Computed values

- β-gallia [#12], complex of an O-site vacancy and Mg on the Ga site, charge +1, on the O site with 4 Ga at 1.87 to 2.08 Å and the Ga site with 6 O at 1.94 to 2.08 Å, atom: O with 2 Ga at 1.81 Å and 1 Mg at 1.91 Å, 1.9 Å from the defect: HSE06 ΔSCF on r²SCAN geometries (remark: such values missed their lab check) core-level O 1s binding-energy shift (relative to the same site in the perfect crystal) -0.27 eV, core-level O 1s binding-energy shift (relative to the mean over O's sites in the perfect crystal) -0.14 eV
- amorphous Al2O3 surface at a coverage of 7.2 F atoms per nm², O atom (bonded to C) of intact adsorbed CO, surface concentration Γ = 0.90 nm⁻²: r²SCAN ΔSCF on r²SCAN+rVV10 geometries (remark: its lab check passed, but had no case like this; one small patch, and a learned potential made the glass; the surface is metastable, as it has a lower form) initial-state part of the O 1s shift (relative to the substrate's own line) 4.06 eV
- Si(OEt)4 adsorbed on TiN(111), with a full layer of NH in the places of the next N, non-dissociative adsorption, θ = 0.68 nm⁻²: rev-vdW-DF2 (remark: not checked against measurements; an idealized termination) adsorption energy (negative if bound) -0.74 eV
- Cu3Au-type Al3Lu(111) with one adsorbed hydrogen atom per surface cell, simulation cell covering 120 Å² of surface: r2SCAN (remark: not checked against measurements) fraction of reflected electrons that keep their in-plane wavevector 0.91, fraction of electrons reflected into another band 0.32
- S-site I in free-standing 2H-WS2 single layer: HSE06 (remark: such values missed their lab check) transition level above valence band (+1/0) 1.42 eV, transition level below conduction band (+1/0) 0.94 eV, transition level relative to the vacuum level (+1/0) -4.69 eV, transition level above valence band (0/-1) 2.39 eV, transition level below conduction band (0/-1) -0.03 eV, transition level relative to the vacuum level (0/-1) -3.73 eV
- clean Mo(110), ordered monolayer of the phosphonic acid C6H6F9O3P (R-PO(OH)2 → RPO3H* + ½ H2, R = 1H,1H,2H,2H-perfluorohexyl): BEEF-vdW on rev-vdW-DF2 geometries (remark: not checked against measurements; a small difference, which magnifies errors) reaction energy per added molecule (on going from 2.38 to 2.86 per nm², negative if favourable) -2.8 eV, reaction energy per added molecule (on going from 2.86 to 3.58 per nm², negative if favourable) -2.9 eV
- pair of neutral Be and Hg atoms in vacuum, lowest-energy state found, ratio of the interatomic potential to the unscreened nuclear repulsion: scalar-relativistic r²SCAN (remark: not checked against measurements) screening function (1.6 Å apart) 0.00151, screening function (1.8 Å apart) 0.000720, screening function (2 Å apart) 0.000288, screening function (2.2 Å apart) 6.41e-05, screening function (2.4 Å apart) -4.28e-05, screening function (2.6 Å apart) -8.61e-05
- a-SiCN:H (39 at.% H, Si36N22C28H54), reaction Si-CH3 + H2S → Si-SH + CH4 of one molecule with one Si-CH3 bond, mean from a sample of 3 typical bonds: PBE0-D3(BJ) on r²SCAN+rVV10 geometries (remark: the same calculation in r2SCAN+rVV10 missed its lab check on reaction energies; the glass is a bond-switching model) reaction energy (from the free gas and the empty glass, with the by-product removed to the gas, negative if favourable) -0.88 eV